Simulation summary

wurtzite polymorph of Al0.67Sc0.33N with As substituting for 8.33 of every 100 anions, 0 GPa, Al32Sc16N44As4 quasirandom supercell, single configuration
functional: r²SCAN+rVV10
basal-plane static dielectric constant at fixed strain: 10.78
static dielectric tensor component ε33 at fixed strain: 13.92